Simulation summary

Within r2SCAN, HfO8Ta3 [Pmmm] is found to have a theoretical density of 9.814 g cm⁻³, a mean nearest-neighbor separation of 2.026 Å, a cell parameter a of 2.997 Å, a unit-cell edge length b of 6.884 Å, a c lattice constant of 6.967 Å and an average distance d_avg from Ta to the 6 nearest atoms of 2.058 Å. Au3Mn4RhSb4 [P-43m] was studied in PBEsol, where its theoretical density equals 9.467 g cm⁻³, its mean nearest-neighbor separation equals 2.656 Å, its cell parameter a equals 6.263 Å, its average distance d_avg from Rh to the 8 nearest atoms equals 2.632 Å and its average distance d_avg from Au to the 8 nearest atoms equals 2.740 Å. Br10Cs4IrRh [I4/mmm] was studied in PBEsol, where its theoretical density equals 4.702 g cm⁻³, its mean nearest-neighbor separation equals 2.790 Å, its cell parameter a equals 10.58 Å, its c lattice constant equals 10.25 Å, its average distance d_avg from Rh to the 6 nearest atoms equals 2.512 Å and its average distance d_avg from Ir to the 6 nearest atoms equals 2.503 Å. CsYLuBr7 [Amm2] was studied in r2SCAN, where its theoretical density equals 4.454 g cm⁻³, its mean nearest-neighbor separation equals 2.923 Å, its cell parameter a equals 5.545 Å, its unit-cell edge length b equals 8.906 Å, its c lattice constant equals 14.44 Å and its average distance d_avg from Y to the 7 nearest atoms equals 2.862 Å.